With r2SCAN+rVV10, we obtain for the ZnTe(110)/InI(010) interface a work of separation of 0.221 J m⁻², a shortest nearest-neighbor distance across the interface of 2.74 Å and a dipole-induced potential shift at the interface of 0.345 eV. Calculations on Cr(110) on an Al-terminated V$_2$AlC(0001) substrate with r2SCAN+rVV10 yield a work of separation of 3.97 J m⁻², an adhesion work (no more than twice the surface energy of the metal) of 3.97 J m⁻², a θ$_c$ of 74.5 ° and a vertical distance across the interface of 2.28 Å. With r2SCAN+rVV10, we obtain for the KMgF$_3$(100)/NdOBr(001) interface a work of separation of 0.363 J m⁻², a shortest nearest-neighbor distance across the interface of 2.84 Å and a dipole-induced potential shift at the interface of 0.713 eV. Calculations on F-43m GaSb(100) on R3c Ag3AsS3(11-20) with r2SCAN+rVV10 yield a work of separation of 0.889 J m⁻², a shortest nearest-neighbor distance across the interface of 2.32 Å and a dipole-induced potential shift at the interface of -0.300 eV.